First-principles data

MnFe₄CoRh₂ (P4mm), compare: elements by RPBE => V_RPBE 13.11 Å^3/atom, RPBE formation energy -0.082 eV per atom, largest atomic magnetic moment calculated with the RPBE functional 3.43 μ_B